Calculated properties

r2SCAN predicts that Ca6SiN2Se (No. 65) has a density of 2.88 g/cm³, an energy above competing phases of -17 meV/atom and a cohesive energy of 4.09 eV/atom.
r2SCAN+rVV10 predicts that NbTe2Se (P21/m) has a density of 6.70 g/cm³, an energy above competing phases of 109 meV/atom, a cohesive energy of 4.13 eV/atom and a states at Fermi level of 0.43 per eV per atom.